Calculated properties

1. second TS in the Si-Ge bond-breaking reaction of the SiGe model cluster SiH$_2$(GeH$_3$)-GeH$_3$ with OH⁻(aq), 6 further explicit waters, etchant at 1 mol/L, associative path; at this point: Si-Ge breaks: ωB97M-V/SMD//B3LYP-D4 bond order (Wiberg) of the Si–Ge linkage to the departing fragment 0.72, central Si atomic charge (IAO) 0.66 e, intrinsic atomic orbital (IAO) charge of the departing germanium 0.00 e